Task: estimate the PBE result for ordered Al<sub>0.75</sub>In<sub>0.25</sub>P (space group Amm2) (Imm2 ordered phase).
Answer: ΔE relative to the P-43m configuration 6.565 meV atom⁻¹

Task: estimate the vdW-DF-cx result for ordered Sn<sub>0.75</sub>Si<sub>0.25</sub>C (space group Amm2) (Ima2 ordered phase) (remark: doubtful: it includes the strain energy of another functional's geometry).
Answer: ΔE relative to the P-43m configuration 33.56 meV atom⁻¹

Q: What does PBE give for ZnCd3S4 (space group Amm2) (Imm2 order)?
A: The ΔE relative to the P-43m configuration is 8.364 meV atom⁻¹.

Q: What does optB88-vdW give for ordered AuAl<sub>1.25</sub>Ga<sub>0.75</sub> (space group P-42m) (P-42m-ordered, unlike-pair fraction 42%) (remark: doubtful: it includes the strain energy of another functional's geometry)?
A: The ΔE relative to the P-43m configuration is -7.191 meV atom⁻¹.

Task: estimate the SevenNet-0 (machine-learned potential) result for ordered AlSb<sub>0.75</sub>P<sub>0.25</sub> (space group Amm2) (Imm2 ordered phase).
Answer: ΔE relative to the P-43m configuration 3.464 meV atom⁻¹